Calculated properties

## monoclinic VW₃CN₃ (Cm), lattice parameters set to TaW₃CN₃ values
DFT-PBE results
density of states within about 0.2 eV of the Fermi level: 0.718 states/eV per atom

## Hf4W3 (Imm2)
r²SCAN+rVV10 results
density of states within about 0.2 eV of the Fermi level: 0.952 states/eV per atom